Computed values

An In atom (neighbours O at 2.05, 2.11, 2.13, 2.17, 2.42 and 2.43 Å; nearest metal Ga at 3.10 Å; 5.82 Å from the defect) at an O vacancy holding one H (charge 0; as H on metal; the missing O was bonded to 2 In, 1 Ga and 1 Zn; nearest metals Zn at 1.9 Å, Ga at 1.9 Å, In at 2.0 Å, In at 2.4 Å and Zn at 3.2 Å) in InGaZnO<sub>4</sub> (amorphous, quench rate = 3 K/ps) was studied in HSE06 on r2SCAN geometries (remark: not checked against measurements; a learned potential made the glass; it may ionize in a larger cell; this method's Ga and In couplings were 30 to 70% too small in two measured radicals; the isotropic part lacks core polarization; this form is never the stable one in HSE06), where its isotropic ¹¹⁵In hyperfine coupling equals 57.7 MHz, its principal ¹¹⁵In hyperfine value (smallest in size) equals 54.3 MHz, its principal ¹¹⁵In hyperfine value (middle in size) equals 54.8 MHz and its principal ¹¹⁵In hyperfine value (largest in size) equals 63.9 MHz.
An In atom (neighbours O at 2.13, 2.13, 2.14, 2.16, 2.22 and 2.44 Å; nearest metal Zn at 3.02 Å; 3.61 Å from the defect) at an O vacancy (charge +1; the missing O was bonded to 3 Ga; nearest metals Ga at 1.8 Å, Ga at 1.9 Å, Ga at 2.1 Å, Zn at 2.7 Å and Ga at 3.6 Å) in amorphous In-Ga-Zn oxide (In:Ga:Zn = 1:2:1) was studied in LAK on r2SCAN geometries (remark: not checked against measurements; a learned potential made the glass; the isotropic part lacks core polarization; this form is never the stable one in HSE06), where its isotropic ¹¹⁵In hyperfine coupling equals 41.0 MHz, its principal ¹¹⁵In hyperfine value (smallest in size) equals 38.2 MHz, its principal ¹¹⁵In hyperfine value (middle in size) equals 38.8 MHz and its principal ¹¹⁵In hyperfine value (largest in size) equals 46.0 MHz.